Calculated properties

r2SCAN+rVV10 predicts that the (100) surface of KNa2CuO2 (space group I4mm) has a specific surface energy of 0.6 J/m^2.
DFT-PBE gives the (10-10) surface of KAu5 (space group P6/mmm) a specific surface energy of 0.6 J/m^2.